{"compound": "SrMoS₄", "space_group": "I4₁/a", "method": "DFT (r2SCAN)", "remark": "without LO-TO splitting", "ω_max(Γ) [1/cm]": 492}
{"compound": "Ti₂Cd", "space_group": "I4/mmm", "system": "on the lattice of Ti2Zn", "method": "DFT (PBEsol)", "frequency of the lowest Γ-point optical mode (negative values denote imaginary frequencies) [1/cm]": 187.8}
{"compound": "PdZn₂", "space_group": "P3̄m1", "method": "hybrid DFT (HSE06)", "ΔH_f [eV atom⁻¹]": -0.36}
{"compound": "Ba2SiF8", "space_group": "C2/m", "method": "DFT (r2SCAN)", "average nearest-neighbor distance at the 8-coordinate Ba site [Å]": 2.690}
{"compound": "La₂PdCuGe₂", "space_group": "P6̄m2", "system": "at 1.5 GPa", "method": "DFT (r2SCAN)", "DOS within ~0.2 eV of E_F [states/eV per atom]": 0.510}
{"compound": "SrPdZn3", "space_group": "I4mm", "method": "AM05", "DOS within ~0.2 eV of E_F [states/eV per atom]": 0.445}
{"compound": "TiAlO₃", "space_group": "R3̄", "system": "+1% biaxial strain in the (0001) plane", "method": "DFT (PBEsol)", "DOS within ~0.2 eV of E_F [states/eV per atom]": 0.400, "spin polarisation near the Fermi level [%]": 98.50, "maximum local spin moment [μB]": 0.702, "total energy per atom referenced to zero strain [meV per atom]": 2.546, "mean biaxial stress (tension positive) [GPa]": 4.177}
{"compound": "RuTiAl", "space_group": "I4mm", "system": "+6.75% shear strain between [110] and [001]", "method": "LDA (VWN)", "DOS within ~0.2 eV of E_F [states/eV per atom]": 1.331, "avg. Fermi velocity v_F [10⁵ m/s]": 1.682, "maximum local spin moment [μB]": 0.000}